DFT results

Sc3YIn2Ga3Sb9 [P31m] by PBE (remark: doubtful: it includes the strain energy of another functional's geometry) => ΔH_f -0.29 eV atom⁻¹
CaMgCuO3 [Imm2] by PBEsol => first-shell Cu bond distance (max.) 1.951 Å